First-principles data

Task: estimate the r2SCAN+rVV10 result for a free-standing (100) film of 6 cation layers cut from polar orthorhombic (Pca21) ZrO2 (polar axis c, 1×2 cell, bare, doped with 1 Ta for Zr and 1 N for O per 51 Å² cell, dopants in the outermost cation layer) (remark: not checked against measurements).
Answer: shortest Ta–N distance 1.98 Å and change in bond vectors far from the dopant atoms (mean) 0.01 Å